DFT results

Task: estimate the GGA-PBEsol result for Mg2Cd in Cmcm.
Answer: theoretical density 4.267 g/cm3, average nearest-neighbor distance 3.026 Å, unit cell dimension a 9.188 Å, cell length b 5.346 Å, lattice parameter c 5.103 Å and average distance between Cd and its 12 nearest neighbours 3.087 Å

Task: estimate the SevenNet-l3i5 (machine-learned potential) result for Mo2CGe in P-6m2.
Answer: ΔEf -0.1 eV atom⁻¹